Calculated properties

formula & space group & case & theory & remark & result \\
\hline
diamond (C) & - & $\mathrm{Tc_{C}}$, charge +1, spin 1, about Td symmetry, nucleus: C with 4 C at 1.51 to 1.56 Å, 2.58 Å from the atom with the most spin, mean of 12 alike & PBEsol on HSE06 geometries & - & isotropic ¹³C hyperfine coupling constant 17.4 MHz; dipolar ¹³C hyperfine coupling constant T (A∥ = a$_{iso}$ + 2T) 2.11 MHz; atomic spin population (Voronoi partitioning) 0.028 electrons \\
3C-SiC & F-43m & $\mathrm{Ru_{Si}}$, 3C polytype, charge +1, spin 1/2, about D2d symmetry, nucleus: C with 4 Si at 1.88 to 1.89 Å, 4.75 Å from the atom with the most spin, mean of 4 alike & r2SCAN on HSE06 geometries & in a test radical the isotropic part was over 25% off the all-electron value & isotropic ¹³C hyperfine coupling constant 4.25 MHz; dipolar ¹³C hyperfine coupling constant T (A∥ = a$_{iso}$ + 2T) 1.01 MHz \\